Calculated properties

## β-Si3N4(0001) surface with 6.0 NH2 and 6.0 NH groups per nm², N atom (in C4H12N2Sb; bonded to 2 C and Sb; one of 2 alike) of the adsorbed product of the step N-H* + Sb(NMe2)3 → N-Sb(NMe2)2* + HNMe2, areal coverage of 0.67 per square nanometer
r2SCAN on r2SCAN+rVV10 geometries results
remark: the product may have lower forms; less sure, as electrons probably drifted into a level that the hole pulls down
Bader charge of N (with the core hole, counting its charge): -1.18 e
adsorbate's gain of Bader electrons with the core hole (which overstates the charge transfer): 0.15